Calculated properties

CsMnSb (P4/nmm, tetragonal) / PBEsol / bulk modulus B0 17 GPa
Co4FePt3 (I4/mmm), +2% biaxial strain in the (001) plane / PBEsol / a 5.354 Å / unit-cell parameter c 7.064 Å / mass per unit volume 14.38 g/cc / mean nearest-neighbour (NN) spacing 2.589 Å / d_min(Fe–first shell) 2.589 Å / longest Fe bond length in the first coordination shell 2.677 Å
BaFe2SnO6 (R3) / rigid-ion Morse (force field) / V/N 12 Å^3/atom
CdCu (Amm2) / PBEsol (remark: doubtful) / V/N 17 Å^3/atom